DFT results

Fe14CoGe (space group Cmmm) was studied in r²SCAN, where its stiffness matrix element C44 equals 45.6 GPa, its stiffness matrix element C55 equals 112 GPa and its stiffness matrix element C66 equals 111 GPa. Y5In2Te2 (space group Cmce, No. 64) was studied in r²SCAN+rVV10, where its stiffness matrix element C44 equals 38.0 GPa, its stiffness matrix element C55 equals 36.6 GPa and its stiffness matrix element C66 equals 18.9 GPa. Y3TiAl8 (space group R3m, No. 160) was studied in r²SCAN, where its mean Y Bader volume equals 16.6 Å^3, its mean Ti Bader volume equals 15.8 Å^3 and its mean Al Bader volume equals 20.6 Å^3. Ti2NbIn2 (space group C2/m, No. 12) was studied in r²SCAN, where its computed VBM–CBM gap equals 0.0 eV.